DFT results

Task: estimate the PET-OMAD-S (machine-learned potential) result for the (11-20) GeSb₂Se₄ surface in R-3m (slab thickness = 5.7 Å) (remark: doubtful: the cell's symmetry or starting geometry may have kept it from a lower structure).
Answer: surface energy σ 0.3 J m⁻²

Task: estimate the DFT-PBE result for the (100) ordered Ta₀.₂₅Nb₀.₇₅N surface in Imm2 (slab thickness = 7.4 Å) (remark: doubtful: it includes the strain energy of another functional's geometry).
Answer: surface energy σ 2.7 J m⁻²

Q: What does DFT (r2SCAN) give for the (10-10) Ti₂ZrN₃ surface in P-3m1 (slab thickness = 8.0 Å)?
A: The E_vac − EF is 4.0 eV.

Task: estimate the DFT-PBEsol result for the (110) alpha-InCuSe₂ surface (slab thickness = 6.1 Å).
Answer: average nearest-neighbor distance ⟨dNN⟩ 2.402 Å, film thickness measured between the outermost atomic centers 4.488 Å and separation of the closest pair of atoms 2.324 Å